Simulation summary

compound	symmetry	system	theory	remark	average electron effective mass [m0]	observed
LiCuS	#216	-	PBEsol+U	-	0.22	-
BaSr2Cl6	P-6	-4.5% biaxial strain in the (0001) plane, other dimensions held	r2SCAN meta-GGA	-	0.56	-
SnSi<sub>9</sub>	#82	-	DFT (PBEsol)	doubtful	0.26	-
Sr2HfTiO6	Amm2	-1.2% uniaxial strain along [100]	r2SCAN meta-GGA	-	2.04	-
HfWO<sub>5</sub>	#26	in the unit cell of TiWO<sub>5</sub>	DFT-LDA	-	0.92	-
tin dioxide	#180	-	mBJ	-	0.47	SnO2 (P42/mnm): electron mass = 0.3 m_e (density-of-states)
yttrium tantalate	#31	-	DFT (PBE)	-	0.98	-
GeSi<sub>4</sub>	#160	under biaxial strain of +2% in the (10-10) plane	mBJ	-	0.30	-